α-In2Se3-type monolayer of Al2Se3 at the transition state of uniform reversal with its dipole like the polar form's, the polar form is taken with its fourfold metal below and sixfold above, in an applied vertical field D/ε0, positive upward, atoms held fixed; r2SCAN+rVV10 (remark: not checked against measurements); relative energy with respect to the polar structure at 2 V/nm: 118.95 meV per 5-atom cell
O-site C near the a-Al2O3/a-InGaZnO4 interface, 2.8 Å into the amorphous InGaZnO4 from interface 1; HSE06 (remark: one site in one model; one charge is only metastable; the glass itself may hold the carrier; includes a wider rearrangement of the stack; an unsure charge correction; this method missed its lab check); ε(+6/+4) − E_VBM, a-InGaZnO4: 2.94 eV
dissociation of adsorbed HfBr4 into adsorbed HfBr3 and Br on the Hf/N-terminated HfN(100) surface; RPBE//rev-vdW-DF2 (remark: this method puts whole depositions too far uphill); ΔrE for separately adsorbed species: 0.38 eV
Cl at the coincidence interface of Ru(0001) with Ti(0001), one solute atom per 1.01 nm², matched at 16:13 surface cells, rotated by 13.9°, Ti strained by 2.2% and 2.2%; RPBE (remark: the same calculation in r2SCAN missed its lab check; an idealized interface, with no sites tried inside the Ti; a lower structure may exist; a lower, rearranged form isn't counted; the conductor would break within itself first); effect of solute on work of separation, per solute atom, Rice-Wang (positive = cohesion-enhancing, negative = embrittling), Ru-side fracture surface carrying the solute: -4.39 eV
Al(N(CH3)2)3 adsorbed on Al-terminated D023-ZrAl3(110); r2SCAN+rVV10//rev-vdW-DF2 (remark: the same calculation in rev-vdW-DF2 missed its lab check on binding energies); Gibbs adsorption energy within the harmonic approximation at 200 °C and 10 Pa: -1.51 eV; Gibbs adsorption energy within the harmonic approximation at 300 °C and 10 Pa: -1.19 eV; Gibbs adsorption energy within the harmonic approximation at 400 °C and 10 Pa: -0.88 eV
Ru_Al substitutional defect at the coincidence interface between NiAl(110) and O-terminated SiO2(0001) (α-quartz), one solute atom per 1.74 nm², matched at 15:8 surface cells, rotated by 30°, SiO2 strained by 2.9% and 0.8%; r2SCAN (remark: this method missed its lab check; an idealized interface, with no sites tried inside the SiO2; the partner has distorted; the conductor would break within itself first; the fracture surfaces are metastable; the bare oxygen-rich face may have a lower form); change in ideal work of separation per segregant atom, Rice-Wang thermodynamic model, segregant on the NiAl fracture surface (negative if embrittling): -1.04 eV; areal change in work of separation caused by the solute (negative if embrittling), solute on the NiAl fracture surface: -0.10 J/m²
initially bare Cu(111), then modified (added O: 6.1 per nm²), recoil ejection of O from the surface, kick along the outward normal to the O atom, which has 3 O-Cu bonds to the surface and is outermost, 0.66 nm² cell at 0 K, one trajectory after a recoil of 4.79 eV; r2SCAN molecular dynamics; O kinetic energy perpendicular to the surface at 7.44 fs: 3.40 eV; O kinetic energy perpendicular to the surface at 17.3 fs: 1.69 eV; O kinetic energy perpendicular to the surface at 31.3 fs: 0.79 eV; O kinetic energy perpendicular to the surface at 49.21 fs: 0.40 eV; O kinetic energy perpendicular to the surface at 76.21 fs: 0.22 eV
Cl-terminated Ge(001)-(2×1), reaction H(g) + Cl* → HCl(g) (abstraction by a radical) at a surface Sn atom next to Ge, 2.56 nm² cell; HSE06-D3(BJ)//r2SCAN+rVV10 with a ωB97M-V cluster correction (remark: r2SCAN+rVV10 missed its lab check on barriers); Ea from the adsorbed state: 0.18 eV; transition-state energy relative to the separated reactants: 0.18 eV; reverse barrier relative to an intermediate state: 1.58 eV; overall activation energy, largest rise from any state to a later one, with desorption included: 0.28 eV
cubic ZrN (Fm-3m, #225), vacancy-mediated migration of cadmium, on Zr's site, paired with a vacancy of Zr; optB86b-vdW on r2SCAN geometries (remark: the same calculation in r2SCAN missed its lab check); activation energy of diffusion at a fixed vacancy concentration: 3.98 eV
diamond cubic Si (Fd-3m, #227), complex formed by substitutional gallium and a chromium interstitial defect, charge +1, spin 2, about Cs symmetry, nucleus: Si with 4 Si at 2.33 to 2.36 Å, 4.85 Å from the atom with the most spin, mean of 2 alike; r2SCAN on HSE06 geometries (remark: the isotropic part lacks core polarization); isotropic hyperfine interaction with the ²⁹Si nucleus: -6.32 MHz; anisotropic ²⁹Si hyperfine constant b (A∥ = a + 2b): -0.40 MHz
amorphous gallium zinc oxide with an atomic Ga:Zn ratio of 1:2, O atom (bonded to 2 Ga and 2 Zn at 1.84 to 2.30 Å), defect-free, quenched sample 6; LAK on r2SCAN geometries (remark: such values missed their lab check; a learned potential made the glass); NQCC C_Q for ¹⁷O: 2.75 MHz
amorphous multicomponent oxide with In, Ga and Zn cations in a mole ratio of 4:1:1, O atom (bonded to 4 In; 3.91 Å from the defect) at interstitial H (charge -1; as a hydroxyl; nearest metals In at 2.5 Å, In at 2.5 Å, Zn at 2.5 Å, In at 2.8 Å and In at 3.0 Å); LAK on r2SCAN geometries (remark: such values missed their lab check; a learned potential made the glass; metals trap two of the electrons, and in HSE06 such forms are almost never as stable as charge +1; includes a lasting rearrangement of the glass); NQCC C_Q for ¹⁷O: 1.90 MHz
NbC (Fm-3m), Ge on Nb's site; optB86b-vdW on r2SCAN geometries (remark: not checked against measurements); solution energy of Ge relative to bulk Ge and bulk Nb: 4.51 eV
reactant-side complex along the gas-phase abstraction path from Zn(C2H5)2 + NH2 to Zn(C2H4)(C2H5) + NH3, doublet; PW6B95-D3(BJ)//ωB97X-D3(BJ) (remark: not checked against measurements); 298 K enthalpy referenced to the isolated reactants: -96.0 kJ/mol
monoclinic ZrO2, complex formed by substitutional gallium on the zirconium site and substitutional lanthanum on the zirconium site, charge -2; r2SCAN (remark: such values missed their lab check); initial-state O 1s BE shift vs. pristine bulk (one atom, 1.0 Å from defect center): -0.81 eV; initial-state O 1s BE shift vs. pristine bulk (one atom, 2.1 Å from defect center): -0.37 eV; initial-state O 1s BE shift vs. pristine bulk (one atom, 2.3 Å from defect center): -0.35 eV; initial-state O 1s BE shift vs. pristine bulk (one atom, 2.7 Å from defect center): -0.44 eV; initial-state O 1s BE shift vs. pristine bulk (one atom, 3.1 Å from defect center): -0.54 eV; initial-state O 1s core-level binding-energy shift relative to the perfect crystal (single atom 3.2 Å from the defect center, lower value of the 2 inequivalent sites at that distance): -0.64 eV
ferroelectric LiTaO3 (R3c, #161), substitutional cadmium on the lithium site, with the pure elements as reservoirs; r2SCAN with HSE06 band edges (remark: not checked against measurements); midgap formation energy: 2.06 eV; stable charge state q at midgap EF: 1 e